Task: estimate the the study of doping limits (r2SCAN, against HSE06's band edges) result for Cd1 Cu2 S1 Se3 Sn1 (Cm, no. 8).
Answer: n-type doping limit below the conduction-band bottom 0.05 eV, p-type doping limit above the valence-band top 0.13 eV and higher doping limit 0.13 eV

Task: estimate the r²SCAN result for Cu2 Mg1 O4 (I41/amd, no. 141).
Answer: formation energy -1.25 eV/atom